According to r2SCAN ΔSCF, Bi on Ge's site next to interstitial F in diamond-cubic Ge (Fd-3m) (at the measured lattice, charge 0, atom: Bi with 4 Ge at 2.68 to 2.80 Å, part of the defect) (remark: such values missed their lab check, which had only other elements; one k-point can split like atoms by about 0.3 eV; the frozen core may make Bi's shifts too large) has a Bi 4f binding energy minus that of bismuth substituting for germanium in charge state +1 of -0.48 eV, an initial-state contribution to the Bi 4f core-level shift relative to substitutional Bi on the Ge site in charge state +1 of -0.48 eV and a core-hole screening contribution to the Bi 4f binding-energy shift with respect to substitutional Bi_Ge with charge +1 of 0.00 eV.